Calculations on Pb2Ta2O7 (1 1 2) [No. 46] with r²SCAN yield a γ_surf of 0.81 J/m2. Calculations on TcOsSb4 (1 0 1) [No. 10] with r²SCAN yield a γ_surf of 0.93 J/m2. Calculations on Al2SiO5 (1 1 -2) [No. 15] with r²SCAN yield a γ_surf of 1.64 J/m2. Calculations on the (111) surface of Co2TiSi [Fm-3m] with r²SCAN yield a γ_surf of 2.75 J/m2. With r²SCAN, we obtain for LiMgSc5V2N8 (0 0 1) [No. 10] a γ_surf of 0.55 J/m2. Calculations on Ca3TbAlTi3O12 (0 1 0) [No. 7] with r²SCAN yield a γ_surf of 1.26 J/m2. With r²SCAN+U, we obtain for the (100) surface of Mn5SiO12 [Cmmm] a γ_surf of 1.21 J/m2. Calculations on the (021) surface of LiSbSe2 [Cm] with r²SCAN yield a γ_surf of 0.20 J/m2. With r²SCAN, we obtain for CaNbV2N5 (1 1 0) [No. 63] a γ_surf of 1.12 J/m2. Calculations on Li5MgNi2ScIrO10 (1 1 -1) [No. 5] with r²SCAN (remark: may be polar) yield a γ_surf of 1.10 J/m2. With r²SCAN, we obtain for D024 HfPt3 (0001) a γ_surf of 1.97 J/m2. Calculations on Ni2Pd11Sb2 (0 0 1) [No. 12] with r²SCAN yield a γ_surf of 1.26 J/m2.